| formula | space group | theory | remark | maximum zone-center phonon frequency (no LO-TO splitting) [cm⁻¹] |
|---|---|---|---|---|
| KVOBr3Cl | P1 | DFT (PBEsol) | without LO-TO splitting | 954 |